First-principles data

Task: estimate the r²SCAN result for Th2Ni17-type Yb$_2$Fe$_{17}$.
Answer: states at the Fermi level 0.87 per eV per atom

Q: What does r²SCAN give for Sr$_2$Pd$_3$AuSn$_4$ [P$\bar{4}$m2]?
A: The states at the Fermi level is 0.43 per eV per atom.

Task: estimate the r²SCAN result for ordered Ta$_{0.5}$Nb$_{2.5}$Pt [P$\bar{4}$m2].
Answer: states at the Fermi level 1.21 per eV per atom

Q: What does r²SCAN give for W$_4$Pt$_5$Cu [P4/mmm]?
A: The states at the Fermi level is 0.57 per eV per atom.

Task: estimate the r²SCAN result for PuMoB$_4$ [Pbam].
Answer: states at the Fermi level 0.42 per eV per atom

Q: What does r²SCAN give for HfCo$_2$Zn [P4/mmm]?
A: The states at the Fermi level is 0.087 per eV per atom.

Task: estimate the r2SCAN+rVV10 result for Rb$_2$Al$_2$Sb$_3$ [C2/m].
Answer: states at the Fermi level 0.21 per eV per atom

Q: What does r²SCAN give for BaCuGe [P$\bar{6}$m2]?
A: The states at the Fermi level is 0.70 per eV per atom.

Q: What does r2SCAN+rVV10 give for CoPd3Te8 [C2/m]?
A: The states at the Fermi level is 0.35 per eV per atom.

Task: estimate the r2SCAN+rVV10 result for CsAgScTe$_3$ [P2$_1$/m].
Answer: states at the Fermi level 0.29 per eV per atom

Q: What does r²SCAN give for CaNiIrGa2 [I-4m2]?
A: The states at the Fermi level is 0.42 per eV per atom.

Task: estimate the r²SCAN result for MgAg$_3$Zn$_4$ [Immm].
Answer: states at the Fermi level 0.25 per eV per atom

Task: estimate the r²SCAN result for SrCoAl$_2$ [Cmcm].
Answer: states at the Fermi level 0.49 per eV per atom

Q: What does r²SCAN give for Mg3WRh4 [P4/mmm]?
A: The states at the Fermi level is 0.54 per eV per atom.

Q: What does r²SCAN give for ScZn$_2$Al$_2$ [I4/mmm]?
A: The states at the Fermi level is 0.26 per eV per atom.

Q: What does r²SCAN give for Mg$_2$Rh$_2$In$_3$ [C2/m]?
A: The states at the Fermi level is 0.36 per eV per atom.

Q: What does r²SCAN give for Ag$_7$Ga$_5$ [C2/m]?
A: The states at the Fermi level is 0.27 per eV per atom.

Task: estimate the r²SCAN result for BiPd$_2$O$_4$ [I4$_1$/a].
Answer: states at the Fermi level 0.56 per eV per atom

Q: What does r²SCAN give for VRh$_4$Zn$_2$In [P4/mmm]?
A: The states at the Fermi level is 0.32 per eV per atom.

Q: What does r2SCAN+rVV10 give for La$_5$Sb$_2$ [C2/c]?
A: The states at the Fermi level is 0.72 per eV per atom.

Task: estimate the r²SCAN result for Pd2PtSb [F-43m].
Answer: states at the Fermi level 0.50 per eV per atom

Task: estimate the r²SCAN result for FeAl$_3$ [Cmcm].
Answer: states at the Fermi level 0.23 per eV per atom

Q: What does r²SCAN give for Sc3RuIn [Fmmm]?
A: The states at the Fermi level is 0.56 per eV per atom.

Q: What does r²SCAN give for YZr$_3$Ir$_2$ [Pmc2$_1$]?
A: The states at the Fermi level is 0.85 per eV per atom.